Simulation summary

Formula, Symmetry, System, Functional, Remark, Result
SrLaAu₂P₂, #164, -1.2% uniaxial deformation along [112̄0], r2SCAN+rVV10+SOC, -, average DOS within approximately ±0.2 eV of the Fermi level 0.330 states/eV per atom; strain energy 1.465 meV atom⁻¹; stress along the uniaxial loading direction (positive for tension) -1.748 GPa
Ba₂CuZn, #160, -, HSE06, -, average DOS within approximately ±0.2 eV of the Fermi level 0.761 states/eV per atom; average electron speed at the Fermi level 4.233 10⁵ m/s
NbMo₂W, #40, -, PET-OMat-S (machine-learned potential), -, G_VRH 77.57 GPa; E_VRH 209.2 GPa; highest phonon frequency at q = 0 for the cell used in the calculation 285.7 cm⁻¹; mixing energy relative to Nb₃W and Mo₃W in the Pm3̄n structure -4.682 meV atom⁻¹; Voigt-Reuss-Hill Poisson ratio ν_VRH 0.349; vL (polycrystal) 5.366 km/s
HfNb₂WN₄, #25, -, WC, doubtful: it includes the strain energy of another functional's geometry, enthalpy of formation -1.17 eV atom⁻¹